First-principles data

Crystal  Case  Theory  Remark  Result
adsorbate-free m-HfO2(001)  etch step SF6(g) → 2 F (each on 2 Hf) + SF4 (on 1 O), with the surface's O-Hf formed, and Hf-O parted (SF6 breaking its S-F bond), simulation cell with a 1.06 nm² cross-section parallel to the surface  RPBE//r2SCAN+rVV10  not checked against measurements; the surface is metastable, as it has a lower form  activation barrier (from the adsorbed state) 0.87 eV; transition-state energy (relative to the separated reactants) 1.27 eV; reverse barrier 3.48 eV; overall barrier (largest rise from any state to a later one) 1.27 eV
clean Ge(111)-2×2 with adatoms  reaction Si3H8(g) → Si3H7* + H* (dissociative adsorption; Si3H7 goes to the Ge rest atom and H to the Ge adatom) at an adatom and the nearest rest atom (bare Ge and bare Ge), 1.66 nm² cell  RPBE//r2SCAN+rVV10  r2SCAN+rVV10 missed its lab check on barriers  activation barrier (from the adsorbed state) 0.97 eV; transition-state energy (relative to the separated reactants) 1.24 eV; reverse barrier 1.32 eV; overall barrier (largest rise from any state to a later one) 1.24 eV
otherwise clean 2×1 surface of fully strained Si0.5Ge0.5(001) on Si, in-plane strain −2.0%  reaction CH2* → CH* + H* (decomposition of an adsorbed fragment; the group's H moves to a surface Ge atom that is bonded to its site) bridging neighbouring atoms of two dimers in one row (Si and Si), cell cross-section 2.36 nm² parallel to the surface  rev-vdW-DF2//r2SCAN+rVV10  r2SCAN+rVV10 missed its lab check on barriers; a state with two lone dangling bonds may have a lower, spin-polarized form; one random arrangement of the alloy; other bonds change too; the path was followed in a higher electronic state  activation barrier 1.91 eV
hydroxylated (101) surface of α-cristobalite SiO2, 4.9 OH nm⁻², all single silanols  reaction O-SiH2(NEt2)* + O3 → O-SiH(NEt2)(OOOH)* (oxidant's insertion; following O-H* + SiH2(NEt2)2 → O-SiH2(NEt2)* + HNEt2; the grafted Si is bonded to one O of the surface), cell cross-section 1.63 nm² parallel to the surface  r2SCAN+rVV10  not checked against measurements; a lower path may exist; one determinant describes ozone poorly  activation barrier (from the adsorbed state) 0.43 eV; transition-state energy (relative to the separated reactants) -0.11 eV; reverse barrier 3.56 eV
amorphous Al2O3 with 7.2×10¹⁴ F atoms/cm²  ligand transfer F* + HI → I* + HF, which hands I to a top Al atom (originally bonded to 2 O and 2 F), simulation cell with a 1.11 nm² cross-section parallel to the surface  RPBE//r2SCAN+rVV10  r2SCAN+rVV10 missed its lab check on barriers; a lower path may exist; one patch of a glass that a learned potential made; the barrier may be largely the molecule's release from another site; the surface is metastable, as it has a lower form  activation barrier (from the adsorbed state) 0.72 eV; transition-state energy (relative to the separated reactants) 0.57 eV; reverse barrier (from the adsorbed products) 0.17 eV; overall barrier (largest rise from any state to a later one, desorption included) 0.72 eV
clean AlAs(001)-c(4×4)β  reaction HCl(g) → Cl* + H* (dissociative adsorption) at the two atoms of one dimer (bare As and bare As), the dimer is the middle one of its block, 1.28 nm² cell  HSE06-D3(BJ)//r2SCAN+rVV10  r2SCAN+rVV10 missed its lab check on barriers  activation barrier (from the adsorbed state) 0.97 eV; transition-state energy (relative to the separated reactants) 0.73 eV; reverse barrier 0.20 eV; overall barrier (largest rise from any state to a later one) 0.97 eV
β-Si3N4(0001) with NH2 and NH coverages of 6.0 and 6.0 nm⁻²  etch step (*N)2(*NH)SiH + HCl(g) → (*N)2(*NH)SiCl + H2(g) (HCl replacing H), computational cell spanning 1.50 nm² in the surface plane  RPBE//r2SCAN+rVV10  r2SCAN+rVV10 missed its lab check on barriers; a higher saddle may lie on the way; a proton is already shared or passed in the adsorbed state  activation barrier (from the adsorbed state) 1.82 eV
Si(100)-(2×1), with one Br on each dimer atom  etch step (*Si)2SiBr2 → the surface without it + SiBr2(g) (SiBr2 leaving; once the site has reacted with 1 Br2), 1.18 nm² cell  r2SCAN+rVV10  this method missed its lab check on barriers; includes the strain of a crowded layer; one ligand starts as a bridge to another atom; other bonds change too  activation barrier 1.10 eV; reverse barrier (from the adsorbed products) 0.72 eV; overall barrier (largest rise from any state to a later one, desorption included) 1.10 eV
pristine bixbyite Y2O3(111) surface  ligand transfer O* + BF3 → O-BF2* + F*, which hands F to a top Y atom (originally bonded to 5 O), simulation cell with a 1.94 nm² cross-section parallel to the surface  rev-vdW-DF2//r2SCAN+rVV10  not checked against measurements; the ligand ends on another atom  activation barrier (from the adsorbed state) 0.43 eV; transition-state energy (relative to the separated reactants) -2.19 eV; reverse barrier 0.49 eV
bare InP(110)  etch step PF3(g) → F (on 1 In) + PF2 (on 1 P) (PF3 breaking its P-F bond), 1.47 nm² cell  rev-vdW-DF2//r2SCAN+rVV10  not checked against measurements; the saddle may be that of another motion  activation barrier (from the adsorbed state) 0.42 eV; transition-state energy (relative to the separated reactants) 0.10 eV; reverse barrier 0.27 eV; overall barrier (largest rise from any state to a later one) 0.42 eV
hydroxyl-terminated β-Ga2O3(010), 5.8 terminal OH and 5.8 bridging OH per nm²  reaction OH* + H2O2 → OOH* + H2O (surface group's replacement), cell cross-section 1.37 nm² parallel to the surface  ωB97M-V//r2SCAN+rVV10  not checked against measurements  activation barrier (from the adsorbed state) 0.50 eV; transition-state energy (relative to the separated reactants) -0.50 eV; reverse barrier (from the adsorbed products) 0.32 eV
pristine (001) facet of anatase TiO2  etch step *TiF2 + HF(g) → *TiF2-F + H (on 1 F) (HF splitting its H-F bond; once the site has reacted with 2 HF), simulation cell with a 1.28 nm² cross-section parallel to the surface  HSE06-D3(BJ)//r2SCAN+rVV10  not checked against measurements; a barrierless path may exist; a higher saddle may lie on the way; a lower path may exist; the saddle may be that of another motion; the surface is metastable, as it has a lower form  activation barrier (from the adsorbed state) 1.33 eV; transition-state energy (relative to the separated reactants) 0.61 eV
bare MgO(100)  etch step CCl4(g) → CCl3 (on 2 Mg) + Cl (on 2 Mg), where the CCl3 is held only through its Cl, with no bond from its C to the surface (CCl4 breaking its C-Cl bond), 1.41 nm² cell  rev-vdW-DF2//r2SCAN+rVV10  not checked against measurements; the saddle may be that of another motion  activation barrier (from the adsorbed state) 1.59 eV; transition-state energy (relative to the separated reactants) 1.15 eV; overall barrier (largest rise from any state to a later one) 1.59 eV
(110) facet of ZnF2  ligand transfer F* + Si(CH3)3(NMe2) → NMe2* + SiF(CH3)3, which hands NMe2 to a top Zn atom (originally bonded to 5 F), simulation cell with a 1.65 nm² cross-section parallel to the surface  r2SCAN+rVV10  this method missed its lab check on barriers; a lower path may exist  activation barrier (from the adsorbed state) 1.44 eV; transition-state energy (relative to the separated reactants) -0.26 eV; reverse barrier (from the adsorbed products) 0.30 eV; overall barrier (largest rise from any state to a later one, desorption included) 1.74 eV
a-InGaZnO4 surface with an areal OH density of 6.9 × 10¹⁴ cm⁻²  reaction O-H* + O-TaCl4* → (O)2TaCl3* + HCl (later ligand exchange; following O-H* + TaCl5 → O-TaCl4* + HCl; the grafted Ta is bonded to one O and one OH of the surface), calculated in a cell of 1.16 square nanometers  r2SCAN+rVV10  this method missed its lab check on barriers; a lower path may exist; one patch of a glass that a learned potential made  activation barrier 0.82 eV; reverse barrier (from the adsorbed products) 0.09 eV; overall barrier (largest rise from any state to a later one, desorption included) 0.95 eV
GaAs(100)-(2×2) surface whose top layer is As dimers, each with one H  etch step *Ga + *AsH + HF(g) + H2O(g) → *Ga-F + *AsH-H + H2O(g) (HF splitting its H-F bond over Ga and AsH, with H2O as the proton's relay), simulation cell with a 1.28 nm² cross-section parallel to the surface  RPBE//r2SCAN+rVV10  not checked against measurements  activation barrier (from the adsorbed state) 1.13 eV; transition-state energy (relative to the separated reactants) 0.78 eV; reverse barrier (from the adsorbed products) 0.47 eV